{"formula": "AlB2-type yttrium diboride", "xc": "LDA", "DOS within ~0.2 eV of EF [states/eV per atom]": 0.334, "Fermi velocity averaged over the Fermi surface [10⁵ m/s]": 5.971}
{"formula": "monoclinic LiNiSe2S2", "sg": "P2/m, monoclinic", "xc": "r2SCAN", "DOS within ~0.2 eV of EF [states/eV per atom]": 0.524}
{"formula": "Nb5Al2C3", "sg": "R-3m", "xc": "PBEsol", "DOS within ~0.2 eV of EF [states/eV per atom]": 0.304}
{"formula": "monoclinic ordered TiTa0.5Nb0.5N2", "sg": "P2/m, monoclinic", "case": "+3.6% [001]/[010] shear strain", "xc": "PBE", "DOS within ~0.2 eV of EF [states/eV per atom]": 0.446, "energy difference ΔE with respect to the unstrained lattice [meV atom⁻¹]": 6.562, "shear stress [GPa]": 5.802}
{"formula": "trigonal Co-Ni-Cu compound Co3Ni4Cu3", "sg": "P3m1, trigonal", "case": "biaxially strained by -1% in the (0001) plane", "xc": "r2SCAN", "DOS within ~0.2 eV of EF [states/eV per atom]": 0.724, "spin polarization P close to the Fermi level [%]": -58.53, "largest on-site spin moment [Bohr magnetons]": 2.015, "energy difference ΔE with respect to the unstrained lattice [meV atom⁻¹]": 3.155, "mean in-plane stress (negative in compression) [GPa]": -4.845}
{"formula": "monoclinic BiY4AsO4", "sg": "C2/m, monoclinic", "xc": "vdW-DF", "DOS within ~0.2 eV of EF [states/eV per atom]": 0.144}
{"formula": "hexagonal LaRu3Si2 (lanthanum ruthenium silicide)", "sg": "P6/mmm, hexagonal", "xc": "LDA", "DOS within ~0.2 eV of EF [states/eV per atom]": 0.942}
{"formula": "orthorhombic Ta2TiC3 (tantalum titanium carbide)", "sg": "Immm, orthorhombic", "xc": "PBE+rVV10L", "DOS within ~0.2 eV of EF [states/eV per atom]": 0.310}